Crystal & Space group & Theory & Volume per atom [A^3/atom] \\
\hline
dicopper trioxide (Cu$_2$O$_3$) & Pn$\bar{3}$m, No. 224 & TPSS & 10 \\